DFT results

With LDA, we obtain for the (11-20) surface plane of PtB (platinum monoboride) (space group #164) (9.2 Å film) a density of states within about 0.2 eV of the Fermi level of 0.288 states/eV per atom.
Calculations on the (001) surface plane of Au5Ag2In3 (space group #15) (10.3 Å film) with SOGGA yield a density of states within about 0.2 eV of the Fermi level of 0.315 states/eV per atom.
With v2-sregTM, we obtain for Sr2Pd2Bi3 (space group #12) a density of states within about 0.2 eV of the Fermi level of 0.505 states/eV per atom.
Calculations on the (110) surface plane of WMnFeAl (space group #216) (8.2 Å film) with r²SCAN (remark: doubtful) yield a density of states within about 0.2 eV of the Fermi level of 0.537 states/eV per atom, a spin polarisation near the Fermi level of -62.30 % and a largest spin moment on one atom of 3.688 μB.
Calculations on the (110) surface plane of ScIrBi (space group #216) (11.3 Å film) with GGA-PBEsol yield a density of states within about 0.2 eV of the Fermi level of 0.771 states/eV per atom.
With optB88-vdW, we obtain for the (11-20) surface plane of Ti2GaC (space group #160) (7.6 Å film) a density of states within about 0.2 eV of the Fermi level of 0.849 states/eV per atom.
Calculations on the (110) surface plane of MgRuCoSi (space group #216) (12.3 Å film) with GGA-PBEsol yield a density of states within about 0.2 eV of the Fermi level of 0.910 states/eV per atom.
Calculations on the (110) surface plane of Ca2In2Bi3 (space group #12) (8.7 Å film) with r²SCAN yield a density of states within about 0.2 eV of the Fermi level of 0.546 states/eV per atom.
With GGA-PBEsol, we obtain for Ag4SnSb (space group #123) a density of states within about 0.2 eV of the Fermi level of 0.333 states/eV per atom.
Calculations on a free-standing 2D crystal of Zr3TaSe7Te (space group #8) (2 layers) with MS-B86bl yield a density of states within about 0.2 eV of the Fermi level of 0.337 states/eV per atom.
Calculations on the (110) surface plane of Mg4ScRh5 (space group #123) (8.8 Å film) with GGA-PBEsol yield a density of states within about 0.2 eV of the Fermi level of 0.758 states/eV per atom.
Calculations on the (10-10) surface plane of ZrCuAl (space group #189) (22.7 Å film) with r²SCAN yield a density of states within about 0.2 eV of the Fermi level of 0.581 states/eV per atom.
With N12, we obtain for LaSb2 (lanthanum diantimonide) (space group #129) a density of states within about 0.2 eV of the Fermi level of 0.744 states/eV per atom.
With BEEF-vdW, we obtain for the (110) surface plane of Ba2SrMg (space group #99) (15.0 Å film) a density of states within about 0.2 eV of the Fermi level of 1.454 states/eV per atom.
Calculations on the (110) surface plane of YB6 (yttrium hexaboride) (space group #221) (5.8 Å film) with r²SCAN+SOC yield a density of states within about 0.2 eV of the Fermi level of 0.355 states/eV per atom.
With GGA-PBEsol, we obtain for the (110) surface plane of HfTaW2Si2 (space group #42) (6.5 Å film) a density of states within about 0.2 eV of the Fermi level of 0.682 states/eV per atom.
Calculations on bcc tantalum metal with HSE12s yield a density of states within about 0.2 eV of the Fermi level of 1.088 states/eV per atom and a mean Fermi velocity of 7.076 10⁵ m/s.
With HSE12s, we obtain for a (110)-oriented film of NiSe (nickel(II) selenide) (about 9 Å thick, with S for the outermost Se) a density of states within about 0.2 eV of the Fermi level of 0.630 states/eV per atom.
With GGA-PBEsol, we obtain for the (101) surface of RuPt5 (space group P4/mmm) (8.0 Å film) a density of states within about 0.2 eV of the Fermi level of 1.510 states/eV per atom.
Calculations on the (010) surface plane of ScHf2NiCu2Al3 (space group #38) (5.6 Å film) with r²SCAN yield a density of states within about 0.2 eV of the Fermi level of 0.853 states/eV per atom.
Calculations on the (001) surface plane of Pd2Te (space group #139) (16.5 Å film) with r²SCAN yield a density of states within about 0.2 eV of the Fermi level of 0.523 states/eV per atom.
Calculations on VP4 (vanadium tetraphosphide) (space group #15) with r²SCAN+rVV10 yield a density of states within about 0.2 eV of the Fermi level of 0.453 states/eV per atom.
Calculations on the (11-20) surface plane of Ti2Cr2CN3 (space group #166) (4.4 Å film) with GGA-PBEsol yield a density of states within about 0.2 eV of the Fermi level of 0.617 states/eV per atom, a spin polarisation near the Fermi level of -6.40 % and a largest spin moment on one atom of 0.743 μB.
With r²SCAN, we obtain for the (100) surface of ZrGaSe (space group P4/nmm) (5.5 Å film) a density of states within about 0.2 eV of the Fermi level of 0.453 states/eV per atom.